DFT results

Hf2SnS2Se4 (P3m1), +2% uniaxial strain along [11-20] by r2SCAN+D3(BJ) => strain energy per atom 3.555 meV atom⁻¹, uniaxial stress (+ tensile, − compressive) 2.283 GPa
magnesium metasilicate post-perovskite, uniaxial ε_[010] = +2%, ε⊥ = 0 by r²SCAN => strain energy per atom 4.009 meV atom⁻¹, uniaxial stress (+ tensile, − compressive) 8.484 GPa
monoclinic Sr2ZrTiO6 (C2/m), biaxially strained by -1.6% in the (001) plane by GGA-PBEsol => strain energy per atom 6.184 meV atom⁻¹, average of the two in-plane principal stresses (tension taken as positive) -4.931 GPa
monoclinic Pb2SSe (C2/m), biaxially strained by -2% in the (001) plane by PET-OMAD-S (machine-learned potential) => strain energy per atom 5.382 meV atom⁻¹, average of the two in-plane principal stresses (tension taken as positive) -1.637 GPa